Computed values

crystal	case	functional	remark	segregation energy from a substitutional site in bulk RhAl (negative if bound) (most stable site) [eV]
Zn substituting for Al at the Σ3 (112)[1-10] symmetric tilt grain boundary in CsCl-type RhAl	one solute atom per 0.87 nm²	RPBE	not checked against measurements	-0.02